First-principles data

PBEsol predicts that SnSi3 (P21/m) (on the lattice of GeSi3) has a lowest zone-center optical phonon frequency (negative if imaginary) of -66.83 1/cm.